Compound; Symmetry; Method; Result
Cu₂Pt₄Fe₃; No. 12; r²SCAN; "states at the Fermi level per eV per atom of its element (Fe 3d) 0.51; states at the Fermi level per eV per atom of its element (Pt 5d) 0.23; states at the Fermi level per eV per atom of its element (Cu 3d) 0.11"
AlNi₆Zr₂; No. 164; r²SCAN; "states at the Fermi level per eV per atom of its element (Zr 4d) 0.59; states at the Fermi level per eV per atom of its element (Ni 3d) 0.37; states at the Fermi level per eV per atom of its element (Al 3p) 0.24"